Simulation summary

YBiW2N6 (R3) by HSE -> net magnetic moment μ 0.00 μB/atom
NbPtAl (Cmcm) by r²SCAN -> net magnetic moment μ 0.00 μB/atom
Li2TeO4 (P4122) by r2SCAN+rVV10 -> net magnetic moment μ 0.00 μB/atom
Cd2Be3Se4S (Cmc21) by r2SCAN+rVV10 -> net magnetic moment μ 0.00 μB/atom
Ag2CdSiS4 (P2_1/c) by r²SCAN -> net magnetic moment μ 0.00 μB/atom
Sc3ZrP4 (Cmmm) by r²SCAN -> net magnetic moment μ 0.00 μB/atom
InSbSe2 (R-3m) by r2SCAN+rVV10 -> net magnetic moment μ 0.00 μB/atom
Ba24RhN7F24 (Cm) by r2SCANh -> net magnetic moment μ 0.00 μB/atom
TiPt5Ga (P4/mmm) by r²SCAN -> net magnetic moment μ 0.00 μB/atom
TaNbWRe (F-43m) by r²SCAN -> net magnetic moment μ 0.00 μB/atom
W6PoSe6S5 (P31m) by r2SCAN+D4 -> net magnetic moment μ 0.00 μB/atom
Ca3Cu4Si2 (Cmmm) by GGA-PBEsol -> net magnetic moment μ 0.00 μB/atom
Pd2HgAl (P4/mmm) by r²SCAN -> net magnetic moment μ 0.00 μB/atom
CsInSe2 (C2/c) by r2SCAN+rVV10 -> net magnetic moment μ 0.00 μB/atom
NiCu4Zn (Pmma) by r²SCAN -> net magnetic moment μ 0.00 μB/atom
Sc4TiTaC5 (C2) by r²SCAN (remark: the magnetic order is undecided) -> net magnetic moment μ 0.09 μB/atom